Ti₄C₂AsSe in No. 187, point defect V_C⁰, 32-atom cell, from the pure elements
functional: optB88-vdW
remark: doubtful: it includes the strain energy of another functional's geometry
E_f: 3.02 eV

Ta in Im-3m, (001) surface, 8.2 Å film
functional: r2SCAN
DOS within ~0.2 eV of EF: 0.757 states/eV per atom

Ta-W-Ir compound TaW₄Ir₅ in No. 123, point defect V_Ta⁰, 40-atom cell, from the pure elements
functional: r2SCAN
remark: doubtful
E_f: 3.03 eV

titanium vanadium carbide (TiVC₂) in No. 194, (112̄0) facet, 6.0 Å film
functional: HSE06
calculated E_gap: 0.00 eV

La3Cu8Zn in P3m1, neutral La-on-Cu antisite (next to 6 Cu and 6 La), 36-atom cell
functional: r2SCAN
DOS within ~0.4 eV of EF: 0.531 states/eV per atom

radium magnesium sulfide (RaMg₂S₃) in No. 71, (010) facet, 7.8 Å film
functional: PBEsol
E_surf: 0.51 J/m²

GaAlBN₃ in No. 4, point defect Ge_B, 1 in 6
functional: DD-RSH-CAM
calculated largest gap near EF: 3.255 eV
calculated occupied-unoccupied gap: 1.439 eV
net spin magnetic moment per cell: 1 μ_B
largest local magnetic moment (spin contribution): 0.148 μ_B

Ca-Pd-In compound CaPdIn in No. 157, point defect V_Pd⁰ (next to 3 Ca and 6 In), 27-atom cell
functional: r2SCAN
mean outward displacement of first-shell atoms from the defect site: -0.039 Å
maximum displacement of a host atom from its unrelaxed position: 0.182 Å

delafossite CuInO₂ in No. 166, point defect Sb_In, 1 in 7
functional: r2SCAN
cell parameter a: 3.346 Å
c-axis length: 17.39 Å
relative variation of the volume per atom: 2.135 %

ZnCd₄SeSTe₃ in No. 8
functional: HSE06
ΔEf: -0.63 eV/atom

Zr-Sc-Co-Al compound ZrSc₃Co₈Al₄ in No. 221
functional: r2SCAN
remark: doubtful
spin polarization around the Fermi energy: 12.08 %

Ba-La-Au compound BaLaAu₄ in No. 191
functional: MACE-MPA-0 (machine-learned potential)
bulk modulus B0: 49 GPa

magnesium zinc oxide (Mg₃ZnO₄) in No. 215, point defect Ga_Zn, 1 in 4
functional: HSE06
calculated largest gap near EF: 4.013 eV
calculated occupied-unoccupied gap: 0.000 eV

Sn5Ge5Si2 in P3m1, As substituting for Ge (site 1 of 5), 1 in 15
functional: PBEsol
remark: doubtful
substitution energy E_sub: 0.14 eV

Ca-Hf-Ir compound Ca₂HfIr₃ in No. 194, point defect V_Ca⁰, 36-atom cell, from the pure elements
functional: vdW-DF-cx
remark: doubtful: it includes the strain energy of another functional's geometry
E_f: 2.86 eV

Ca-Ir-Sn compound CaIrSn, film, in (100) orientation,, about 11 Å thick (on the ordered crystal's own axes), with La for the outermost Ca
functional: rMS-RPBEl
workfunction: 2.91 eV

Cu-In-Ga compound CuInGa₃ in No. 11
functional: r2SCAN
ΔEf: 0.02 eV/atom

Ti₂Ta₂Pt₄Al₅Cu₃ in No. 42
functional: PBEsol
volume per atom: 14.6 Å³ per atom

Sn2Si3C4Ge in Imm2
functional: HSE06
DOS within ~0.2 eV of EF: 0.184 states/eV per atom

lanthanum scandium rhodium germanide (La₂ScRh₄Ge₃) in No. 21, point defect Sb_Ge (8-fold site), 1 in 9
functional: HSE06
remark: doubtful: it includes the strain energy of another functional's geometry
substitution energy E_sub: -0.49 eV

magnesium silver bismuth antimonide (Mg₄Ag₄Bi₃Sb) in No. 107
functional: HSE06
remark: doubtful: it includes the strain energy of another functional's geometry
MgAgBi–MgAgSb mixing energy (P4/nmm endmembers as reference): 4.440 meV/atom

Sc-Fe-Pt compound Sc₂FePt in No. 123, (110) facet, 6.7 Å film
functional: r2SCAN+rVV10
total magnetic moment per atom: 0.40 μ_B/atom

La2Pd4BiSb3 in P-4m2, Cu substituting for Pd (site 2 of 3), 1 in 16
functional: HSE06
DOS within ~0.4 eV of EF: 0.335 states/eV per atom

LaBrI2 in P21/m, (001) surface, 22.5 Å film
functional: PBEsol
E_surf: 0.08 J/m²

iron tin germanide (Fe₃SnGe), film, in (101̄1) orientation,, about 8 Å thick (on the ordered crystal's own axes), with Os for the outermost Fe
functional: r2SCAN
total magnetic moment per atom: 1.18 μ_B/atom

Y₂TeSe in No. 194
functional: HSE06
calculated E_gap: 0.00 eV

Cd3ZnS3Te in P1, Sb substituting for Cd (site 2 of 6), 1 in 12
functional: MS-PBEl
net spin magnetic moment per cell: 1 μ_B
largest local magnetic moment (spin contribution): 0.246 μ_B

L12 MnNi₃, point defect Sn_Mn, 25% Sn
functional: PBEsol
DOS within ~0.4 eV of EF: 1.075 states/eV per atom
spin polarization around the Fermi energy: 7.58 %
net spin magnetic moment per cell: 14.34 μ_B
largest local magnetic moment (spin contribution): 3.132 μ_B

Z-phase NbCrN, (110) facet, 6.4 Å film
functional: r2SCAN
calculated E_gap: 0.00 eV

Hf2RuZn in P4/mmm
functional: PBEsol
lowest zone-center optical phonon frequency (negative if imaginary): 88.88 cm-1

Ba₂SrNBi in No. 10, point defect Sn_Bi, 1 in 6
functional: HSE06
calculated largest gap near EF: 0.228 eV
calculated occupied-unoccupied gap: 0.000 eV

M'-YTaO₄, point defect Mo_Ta, 1 in 4
functional: HSE06
calculated occupied-unoccupied gap: 2.074 eV
net spin magnetic moment per cell: 1 μ_B
largest local magnetic moment (spin contribution): 0.819 μ_B